{"formula": "argutite (germanium oxide)", "case": "substitutional Ca impurity at the Ge site (Ca(Ge))", "xc": "HSE", "ZPL position for electron capture by a center of charge -1 [eV]": 2.93, "reorganization energy for electron capture by the q = -1 defect [eV]": 1.34, "average phonon energy ⟨ħω⟩ for electron trapping at a defect of charge -1 [meV]": 61, "lower limit of the Huang-Rhys parameter for electron capture at q = -1": 21.8, "classical nonradiative multiphonon (NMP) barrier for electron capture in charge state -1 [eV]": 0.47, "PL peak position for radiative electron capture by the -1 charge state [eV]": 1.59}